First-principles data

crystal; space group; system; method; remark; result
monoclinic ordered In₀.₁₂₅Al₀.₈₇₅N; Cm; sodium replacing aluminum, ordered alloy, Wyckoff position 2a, coordinated by 4 N at an average distance of 1.91 Å; DD-RSH-CAM; -; "E_ZPL (electron capture, initial charge -1) 2.89 eV; Franck–Condon shift for electron capture at charge -1 0.65 eV; ⟨ħω⟩ (e⁻ capture, initial q = -1) 73 meV; Huang–Rhys factor S (lower bound, electron capture, q = -1) 9.0; classical energy barrier to non-radiative electron capture by the defect in charge state -1 1.91 eV; photoluminescence peak energy for radiative recombination of a conduction-band electron with the defect in charge state -1 2.24 eV"
orthorhombic germanium selenide; -; titanium replacing germanium; HSE06 hybrid DFT; this method missed its lab check on levels; E_ZPL (electron capture, initial charge +1) 0.80 eV
alpha-quartz germanium dioxide; -; tungsten interstitial defect; HSE06 hybrid DFT; "a lower state may be missing; a charge may not be stable; this method missed its lab check on levels"; "E_ZPL (electron capture, initial charge +3) 3.31 eV; Franck–Condon shift for electron capture at charge +3 1.54 eV; photoluminescence peak energy for radiative recombination of a conduction-band electron with the defect in charge state +3 1.78 eV; emission linewidth at 300 K for electron capture by the +3 charge state 0.73 eV"
sphalerite zinc selenide; -; tungsten interstitial defect; r2SCAN with HSE06 band edges; a lower state may be missing; "zero-phonon line energy E_ZPL for capture of a hole by the defect with charge +1 1.44 eV; d_FC (hole capture, initial charge state +1) 0.30 eV; avg. phonon energy (h⁺ capture at q = +1) 22 meV; Huang–Rhys factor (lower bound) for hole capture in the +1 charge state 13.9; classical hole capture barrier (q = +1) 1.09 eV; FWHM at 300 K of the luminescence from hole capture by a centre of charge +1 0.30 eV"
alpha-aluminum fluoride; -; zirconium replacing aluminum; HSE06 hybrid DFT; this method missed its lab check on levels; "zero-phonon line energy E_ZPL for capture of a hole by the defect with charge 0 7.50 eV; d_FC (hole capture, initial charge state 0) 1.40 eV; avg. phonon energy (h⁺ capture at q = 0) 82 meV; Huang–Rhys factor (lower bound) for hole capture in the 0 charge state 17.1; classical hole capture barrier (q = 0) 6.63 eV; luminescence band maximum for radiative capture of a hole by the defect with charge 0 6.10 eV"
2H-MoS2; P63/mmc; Ba on Mo's site; r2SCAN+rVV10 with HSE06 band edges; not converged with the cell's size; "E_ZPL (electron capture, initial charge 0) 1.12 eV; Franck–Condon shift for electron capture at charge 0 0.09 eV; ⟨ħω⟩ (e⁻ capture, initial q = 0) 22 meV; Huang–Rhys factor S (lower bound, electron capture, q = 0) 4.1; classical energy barrier to non-radiative electron capture by the defect in charge state 0 2.99 eV; emission linewidth at 300 K for electron capture by the 0 charge state 0.16 eV"
monoclinic ordered Ga₀.₁₂₅Al₀.₈₇₅N; Cm; boron interstitial defect, ordered phase of the alloy; HSE06 hybrid DFT; "a lower state may be missing; this method missed its lab check on levels"; "zero-phonon line energy E_ZPL for capture of a hole by the defect with charge +1 2.81 eV; d_FC (hole capture, initial charge state +1) 1.25 eV; avg. phonon energy (h⁺ capture at q = +1) 89 meV; Huang–Rhys factor (lower bound) for hole capture in the +1 charge state 14.0; classical hole capture barrier (q = +1) 0.48 eV; luminescence band maximum for radiative capture of a hole by the defect with charge +1 1.56 eV"
tetragonal hafnium oxide; P4₂/nmc; nickel interstitial defect; HSE06 hybrid DFT; "a lower state may be missing; this method missed its lab check on levels"; "zero-phonon line energy E_ZPL for capture of a hole by the defect with charge +1 3.66 eV; d_FC (hole capture, initial charge state +1) 1.48 eV; avg. phonon energy (h⁺ capture at q = +1) 51 meV; Huang–Rhys factor (lower bound) for hole capture in the +1 charge state 29.2; classical hole capture barrier (q = +1) 0.81 eV; luminescence band maximum for radiative capture of a hole by the defect with charge +1 2.18 eV"
wurtzite zinc oxide; -; platinum replacing zinc; r2SCAN with HSE06 band edges; -; "E_ZPL (electron capture, initial charge +2) 1.67 eV; Franck–Condon shift for electron capture at charge +2 0.83 eV; ⟨ħω⟩ (e⁻ capture, initial q = +2) 52 meV; Huang–Rhys factor S (lower bound, electron capture, q = +2) 16.1; classical energy barrier to non-radiative electron capture by the defect in charge state +2 0.21 eV; emission linewidth at 300 K for electron capture by the +2 charge state 0.56 eV"
monoclinic ordered Sc₀.₁₂₅Al₀.₈₇₅N; Cm; chromium interstitial defect, ordered phase of the alloy; DD-RSH-CAM; "a lower state may be missing; this method missed its lab check on levels"; "zero-phonon line energy E_ZPL for capture of a hole by the defect with charge +2 3.13 eV; d_FC (hole capture, initial charge state +2) 0.78 eV; avg. phonon energy (h⁺ capture at q = +2) 87 meV; classical hole capture barrier (q = +2) 1.76 eV; luminescence band maximum for radiative capture of a hole by the defect with charge +2 2.35 eV; FWHM at 300 K of the luminescence from hole capture by a centre of charge +2 0.64 eV"
h-boron nitride; -; tantalum replacing boron; DD-RSH-CAM; -; "zero-phonon line energy E_ZPL for capture of a hole by the defect with charge 0 3.80 eV; d_FC (hole capture, initial charge state 0) 0.52 eV; avg. phonon energy (h⁺ capture at q = 0) 118 meV; Huang–Rhys factor (lower bound) for hole capture in the 0 charge state 4.4; classical hole capture barrier (q = 0) 5.17 eV; luminescence band maximum for radiative capture of a hole by the defect with charge 0 3.28 eV"
trigonal tellurium; P3₁21; carbon substitutional; r2SCAN+rVV10 with HSE06 band edges; "an unsure finite-size correction; a charge may not be stable; this method missed its lab check on levels"; zero-phonon line energy E_ZPL for capture of a hole by the defect with charge -2 0.36 eV
ferroelectric orthorhombic zirconia; -; cobalt interstitial defect; DD-RSH-CAM; "a lower state may be missing; this method missed its lab check on levels"; "zero-phonon line energy E_ZPL for capture of a hole by the defect with charge +1 4.48 eV; d_FC (hole capture, initial charge state +1) 1.12 eV; avg. phonon energy (h⁺ capture at q = +1) 65 meV; Huang–Rhys factor (lower bound) for hole capture in the +1 charge state 17.2; classical hole capture barrier (q = +1) 2.50 eV; luminescence band maximum for radiative capture of a hole by the defect with charge +1 3.35 eV"
wurtzite beryllium oxide; -; germanium replacing beryllium; r2SCAN with HSE06 band edges; "an unsure finite-size correction; a charge may not be stable"; "zero-phonon line energy E_ZPL for capture of a hole by the defect with charge +1 5.01 eV; d_FC (hole capture, initial charge state +1) 1.83 eV; avg. phonon energy (h⁺ capture at q = +1) 91 meV; Huang–Rhys factor (lower bound) for hole capture in the +1 charge state 20.1; classical hole capture barrier (q = +1) 1.38 eV; FWHM at 300 K of the luminescence from hole capture by a centre of charge +1 0.99 eV"
diamond cubic silicon; Fd3̄m; bromine substitutional; DD-RSH-CAM; a charge may not be stable; "E_ZPL (electron capture, initial charge +2) 0.89 eV; Franck–Condon shift for electron capture at charge +2 0.04 eV; photoluminescence peak energy for radiative recombination of a conduction-band electron with the defect in charge state +2 0.85 eV; emission linewidth at 300 K for electron capture by the +2 charge state 0.11 eV"
sinoite (disilicon dinitride oxide); -; boron replacing silicon; r2SCAN with HSE06 band edges + a polaron self-interaction correction; this method missed its lab check on levels; "E_ZPL (electron capture, initial charge 0) 4.93 eV; Franck–Condon shift for electron capture at charge 0 0.99 eV; ⟨ħω⟩ (e⁻ capture, initial q = 0) 103 meV; Huang–Rhys factor S (lower bound, electron capture, q = 0) 9.6; classical energy barrier to non-radiative electron capture by the defect in charge state 0 3.93 eV; emission linewidth at 300 K for electron capture by the 0 charge state 0.76 eV"
α-quartz silica; -; zinc replacing silicon; DD-RSH-CAM; -; "E_ZPL (electron capture, initial charge -1) 5.46 eV; Franck–Condon shift for electron capture at charge -1 1.67 eV; ⟨ħω⟩ (e⁻ capture, initial q = -1) 92 meV; Huang–Rhys factor S (lower bound, electron capture, q = -1) 18.2; classical energy barrier to non-radiative electron capture by the defect in charge state -1 2.15 eV; photoluminescence peak energy for radiative recombination of a conduction-band electron with the defect in charge state -1 3.79 eV"
2H-molybdenum diselenide; -; chlorine replacing selenium; r2SCAN+rVV10 with HSE06 band edges; "not converged with the cell's size; this method missed its lab check on levels"; "zero-phonon line energy E_ZPL for capture of a hole by the defect with charge 0 1.05 eV; d_FC (hole capture, initial charge state 0) 0.11 eV; avg. phonon energy (h⁺ capture at q = 0) 28 meV; Huang–Rhys factor (lower bound) for hole capture in the 0 charge state 4.0; classical hole capture barrier (q = 0) 1.99 eV; FWHM at 300 K of the luminescence from hole capture by a centre of charge 0 0.19 eV"
cubic ordered InAs₀.₂₅P₀.₇₅; P4̄3m; tungsten interstitial defect, ordered phase of the alloy; r2SCAN+rVV10 with HSE06 band edges; a lower state may be missing; "zero-phonon line energy E_ZPL for capture of a hole by the defect with charge +1 0.75 eV; d_FC (hole capture, initial charge state +1) 0.24 eV; avg. phonon energy (h⁺ capture at q = +1) 25 meV; Huang–Rhys factor (lower bound) for hole capture in the +1 charge state 9.5; classical hole capture barrier (q = +1) 0.27 eV; FWHM at 300 K of the luminescence from hole capture by a centre of charge +1 0.27 eV"
ZnTe; F-43m; interstitial Ta; DD-RSH-CAM; "a lower state may be missing; this method missed its lab check on levels"; "zero-phonon line energy E_ZPL for capture of a hole by the defect with charge +1 1.59 eV; d_FC (hole capture, initial charge state +1) 0.24 eV; avg. phonon energy (h⁺ capture at q = +1) 18 meV; Huang–Rhys factor (lower bound) for hole capture in the +1 charge state 13.2; classical hole capture barrier (q = +1) 1.89 eV; luminescence band maximum for radiative capture of a hole by the defect with charge +1 1.35 eV"
cuprite cuprous oxide; -; carbon replacing oxygen; r2SCAN with HSE06 band edges; -; "zero-phonon line energy E_ZPL for capture of a hole by the defect with charge -1 1.27 eV; d_FC (hole capture, initial charge state -1) 0.08 eV; FWHM at 300 K of the luminescence from hole capture by a centre of charge -1 0.15 eV"
rhombohedral barium titanate; -; carbon replacing barium; HSE06 hybrid DFT; not converged with the cell's size; "zero-phonon line energy E_ZPL for capture of a hole by the defect with charge +1 3.45 eV; d_FC (hole capture, initial charge state +1) 1.00 eV; avg. phonon energy (h⁺ capture at q = +1) 84 meV; Huang–Rhys factor (lower bound) for hole capture in the +1 charge state 11.8; classical hole capture barrier (q = +1) 1.52 eV; luminescence band maximum for radiative capture of a hole by the defect with charge +1 2.46 eV"
2H-aluminum nitride; -; chromium interstitial defect; DD-RSH-CAM; "a lower state may be missing; this method missed its lab check on levels"; "E_ZPL (electron capture, initial charge +3) 3.88 eV; Franck–Condon shift for electron capture at charge +3 0.85 eV; ⟨ħω⟩ (e⁻ capture, initial q = +3) 95 meV; classical energy barrier to non-radiative electron capture by the defect in charge state +3 2.72 eV; photoluminescence peak energy for radiative recombination of a conduction-band electron with the defect in charge state +3 3.04 eV; emission linewidth at 300 K for electron capture by the +3 charge state 0.69 eV"
2H-molybdenum ditelluride; P6₃/mmc; phosphorus replacing molybdenum; r2SCAN+rVV10 with HSE06 band edges; this method missed its lab check on levels; "zero-phonon line energy E_ZPL for capture of a hole by the defect with charge -1 0.67 eV; d_FC (hole capture, initial charge state -1) 0.05 eV; FWHM at 300 K of the luminescence from hole capture by a centre of charge -1 0.12 eV"
C; Fd-3m; Mo on C's site; HSE06 hybrid DFT; not converged with the cell's size; "zero-phonon line energy E_ZPL for capture of a hole by the defect with charge -1 4.01 eV; d_FC (hole capture, initial charge state -1) 0.04 eV; luminescence band maximum for radiative capture of a hole by the defect with charge -1 3.97 eV; FWHM at 300 K of the luminescence from hole capture by a centre of charge -1 0.11 eV"
2H-tungsten disulfide; -; rhodium replacing tungsten; DD-RSH-CAM; -; "E_ZPL (electron capture, initial charge 0) 0.89 eV; Franck–Condon shift for electron capture at charge 0 0.13 eV; ⟨ħω⟩ (e⁻ capture, initial q = 0) 20 meV; Huang–Rhys factor S (lower bound, electron capture, q = 0) 6.2; classical energy barrier to non-radiative electron capture by the defect in charge state 0 1.15 eV; photoluminescence peak energy for radiative recombination of a conduction-band electron with the defect in charge state 0 0.76 eV"
α-gallium nitride; -; molybdenum interstitial defect; HSE06 hybrid DFT; "a lower state may be missing; this method missed its lab check on levels"; "E_ZPL (electron capture, initial charge +3) 1.68 eV; Franck–Condon shift for electron capture at charge +3 0.62 eV; ⟨ħω⟩ (e⁻ capture, initial q = +3) 66 meV; Huang–Rhys factor S (lower bound, electron capture, q = +3) 9.4; classical energy barrier to non-radiative electron capture by the defect in charge state +3 0.45 eV; photoluminescence peak energy for radiative recombination of a conduction-band electron with the defect in charge state +3 1.06 eV"
zinc-blende GeSi; F-43m; La on Ge's site; r2SCAN with HSE06 band edges; "not converged with the cell's size; a charge may not be stable; this method missed its lab check on levels"; "E_ZPL (electron capture, initial charge 0) 0.62 eV; Franck–Condon shift for electron capture at charge 0 0.15 eV; ⟨ħω⟩ (e⁻ capture, initial q = 0) 23 meV; classical energy barrier to non-radiative electron capture by the defect in charge state 0 0.38 eV; emission linewidth at 300 K for electron capture by the 0 charge state 0.21 eV"
beta-silicon nitride; -; palladium interstitial defect; DD-RSH-CAM; "a lower state may be missing; this method missed its lab check on levels"; "E_ZPL (electron capture, initial charge +1) 4.26 eV; Franck–Condon shift for electron capture at charge +1 1.01 eV; ⟨ħω⟩ (e⁻ capture, initial q = +1) 70 meV; classical energy barrier to non-radiative electron capture by the defect in charge state +1 2.63 eV; photoluminescence peak energy for radiative recombination of a conduction-band electron with the defect in charge state +1 3.25 eV; emission linewidth at 300 K for electron capture by the +1 charge state 0.67 eV"
hexagonal cadmium sulfide; -; molybdenum interstitial defect; r2SCAN+rVV10 with HSE06 band edges; "a lower state may be missing; an unsure finite-size correction"; "zero-phonon line energy E_ZPL for capture of a hole by the defect with charge +2 1.27 eV; d_FC (hole capture, initial charge state +2) 0.96 eV; avg. phonon energy (h⁺ capture at q = +2) 24 meV; Huang–Rhys factor (lower bound) for hole capture in the +2 charge state 40.4; classical hole capture barrier (q = +2) 0.02 eV"
B1 magnesium oxide; -; sodium replacing magnesium; DD-RSH-CAM; "a lower state may be missing; this method missed its lab check on levels"; "E_ZPL (electron capture, initial charge 0) 6.76 eV; Franck–Condon shift for electron capture at charge 0 1.55 eV; ⟨ħω⟩ (e⁻ capture, initial q = 0) 66 meV; Huang–Rhys factor S (lower bound, electron capture, q = 0) 23.4; classical energy barrier to non-radiative electron capture by the defect in charge state 0 4.40 eV; photoluminescence peak energy for radiative recombination of a conduction-band electron with the defect in charge state 0 5.21 eV"
tetragonal lead titanate; P4mm; zinc replacing titanium; DD-RSH-CAM; "may be too deep; a charge may not be stable"; "E_ZPL (electron capture, initial charge -1) 3.32 eV; Franck–Condon shift for electron capture at charge -1 0.96 eV; ⟨ħω⟩ (e⁻ capture, initial q = -1) 40 meV; Huang–Rhys factor S (lower bound, electron capture, q = -1) 23.9; classical energy barrier to non-radiative electron capture by the defect in charge state -1 1.45 eV; photoluminescence peak energy for radiative recombination of a conduction-band electron with the defect in charge state -1 2.36 eV"